{"formula": "Si dangling-bond defect of the Si_2O≡Si type near the interface of Al2O3 on Si(001)", "case": "0.6 Å into the Si from interface 1, the upper (001) face of Si against Al2O3, total charge 0, reaction: Si-H + H′2 → Si-H′ + HH′", "xc": "HISS", "remark": "one path at one site in one model; the same calculation in HSE06 missed its lab check", "IS energy vs. isolated neutral passivated site + H2(g) [eV]": 0.16, "energy of the activated complex (ref. charge-neutral passivated site alone and free H2) [eV]": 2.45, "final-state energy relative to the isolated neutral passivated site and gas-phase H2 [eV]": 0.16}
{"formula": "Ru", "sg": "P6_3/mmc, #194", "case": "large two-dimensional adatom island on the (0001) face, unreconstructed, Wulff shape at 0 K from the close-packed steps (A and B in turn) and the open step along [1-100]", "xc": "PBEsol", "remark": "the same calculation in r2SCAN+rVV10 missed its lab check; not converged with the slab's thickness or the k-mesh", "island aspect ratio (maximum width/minimum width)": 1.14, "share of the island's perimeter (taken by the close-packed steps (A and B in turn)) [%]": 96, "proportion of the island's total edge length formed by [1-100]-oriented open steps [%]": 4}
{"formula": "Si-H oxidation of SiH3-H by CH3COOOH(aq)", "case": "3 further explicit waters, etchant at 1 mol/L, one-step oxidation", "xc": "LC-ωPBE-D3(BJ)/SMD//B3LYP-D4", "remark": "this method missed its lab check", "relative Gibbs energy of the pre-reactive complex (25 °C, separated reactants as zero) [kJ mol⁻¹]": 22.0, "Gibbs energy of the transition state relative to the separated reactants (Si-O forms, H-O forms, Si-H breaks, O-O breaks and H transfer, 25 °C) [kJ/mol]": 151.7, "ΔG_PC relative to isolated reactants (T = 25 °C) [kJ mol⁻¹]": -400.3}
{"formula": "Al3Ni", "sg": "Pnma, #62", "case": "vacancy-mediated Al self-diffusion jump, 2.73 Å jump with fractional vector 0.16, 0.11, 0.5, from the 8d Al site to an equivalent one", "xc": "r²SCAN", "remark": "not checked against measurements", "migration barrier [eV]": 0.37}
{"formula": "C2H5 adsorbed on Mo(111)", "xc": "optB88-vdW//rev-vdW-DF2", "remark": "the same calculation in rev-vdW-DF2 missed its lab check", "formation energy (reference species: CH4(g), H2(g)) [eV]": 0.62}
{"formula": "surface reaction SiClN(CH3)2* → SiN(CH3)2* + Cl* on the Si-terminated IrSi(011) surface (axes b < a < c)", "xc": "rev-vdW-DF2", "remark": "this method missed its lab check", "E_TS − E_IS, with the adsorbed reactant as initial state [eV]": 0.69}
{"formula": "amorphous AlOF", "case": "reaction Al* + 3 F* + 3 HCOOH(g) → Al vacancy + Al(HCOO)3(g) + 3 HF(g) at a top Al atom (originally bonded to 4 F and 2 O), in a rebuilt form of the surface, 1.39 nm² cell", "xc": "r2SCAN+rVV10", "remark": "this method missed its lab check on which materials etch; one site of one small amorphous model", "net reaction energy per atom removed [eV]": 5.38}
{"formula": "amorphous InGaZnO4 (cooled at 3 K/ps)", "case": "Ga atom (neighbours O at 1.78, 1.80 and 1.82 Å; nearest metal Ga at 2.55 Å; 1.87 Å from the defect) at an O vacancy (charge +1; the missing O was bonded to 3 Ga; nearest metals Ga at 1.9 Å, Ga at 1.9 Å, Ga at 2.2 Å, Ga at 2.9 Å and Zn at 3.4 Å)", "xc": "r²SCAN", "remark": "not checked against measurements; a learned potential made the glass; this method's Ga and In couplings were 30 to 70% too small in two measured radicals; the isotropic part lacks core polarization; this form is never the stable one in HSE06", "isotropic hyperfine coupling a_iso of gallium-69 [MHz]": 226, "⁶⁹Ga hyperfine tensor eigenvalue closest to zero [MHz]": 173, "principal ⁶⁹Ga hyperfine coupling constant of intermediate magnitude [MHz]": 182, "⁶⁹Ga hyperfine principal value (largest in magnitude) [MHz]": 325}
{"formula": "GaN", "case": "V_N center, net spin 1 μB at charge +2 and 0 μB at charge +1", "xc": "DD-r2SCAN", "remark": "one charge is never the lowest (negative U)", "ΔQ in the one-dimensional configuration coordinate diagram (+2/+1) [amu^½ Å]": 3.50, "largest atom displacement on changing charge state, +2/+1 [Å]": 0.22}
{"formula": "gas-phase dissociative electron attachment e⁻ + OiPr → Me2CO + H⁻", "case": "parent molecule: isopropoxyl radical", "xc": "CCSD(T)//ωB97X-D3(BJ)", "remark": "not checked against measurements", "0 K thermochemical threshold energy [eV]": -0.30}
{"formula": "amorphous HfO2 surface bearing 6.7 OH groups per nm²", "case": "reaction O-H* + Ru(dmbd)(CO)3 → O-Ru(CO)3(dmbd·H)* (Ru(dmbd)(CO)3 = tricarbonyl(2,3-dimethylbutadiene)ruthenium), 1.19 nm² cell", "xc": "optB88-vdW//r2SCAN+rVV10", "remark": "not checked against measurements; one patch of a glass that a learned potential made", "annealed-surface reaction energy, separated reactants to adsorbed products [eV]": -0.19}
{"formula": "gaseous SiO2", "case": "name: silicon dioxide", "xc": "PBE0-D3(BJ)//ωB97X-D3(BJ)", "remark": "not checked against measurements", "vertical electron affinity [eV]": 1.55, "adiabatic electron affinity [eV]": 2.13, "anion vertical electron detachment energy (VEDE) [eV]": 2.91}
{"formula": "amorphous GeO2 network", "case": "reaction Ge-O + HF → Ge-F + H-O of one molecule with one Ge-O bond, at one 1.75 Å bond picked as typical, with the attacked Ge bonded to 4 O, and the leaving O to 2 Ge at an angle of 132° to the bond", "xc": "PBE0-D3(BJ) on r2SCAN+rVV10 geometries", "remark": "a learned potential made the glass; the attacked bond doesn't fully break", "computed zone-centre energy gap of the cell at the reaction's saddle point [eV]": 5.69, "computed Γ-point electronic gap of the cell in the reaction's final state [eV]": 5.71}
{"formula": "SiH(NMe2)3 adsorbed on α-cristobalite SiO2(101) with 4.9 single silanols per nm²", "case": "coverage 0.61 per nm², intact", "xc": "RPBE-D3//r2SCAN+rVV10", "remark": "the same calculation in r2SCAN+rVV10 missed its lab check", "ΔE_ads (negative means binding) [eV]": -0.88}
{"formula": "CH3CH2CH3/RuSi(110) (CsCl-type, Ru/Si-terminated)", "xc": "RPBE//rev-vdW-DF2", "remark": "the same calculation in rev-vdW-DF2 missed its lab check", "binding energy to the surface (negative if bound) [eV]": 0.21, "formation energy (reference species: CH4(g), H2(g)) [eV]": 1.81}
{"formula": "tetragonal (P42/nmc) HfO2 with Nd on 6.25% of the cation sites and compensating vacancies on 1.56% of the O sites", "case": "clamped to the polar phase's (111) plane at -2% biaxial strain, in its own lowest orientation, one quasi-random Hf30Nd2O63 cell", "xc": "PBEsol", "remark": "not checked against measurements; the tetragonal cell is distorted, and is tetragonal only on average", "tr(ε_∞)/3": 5.13}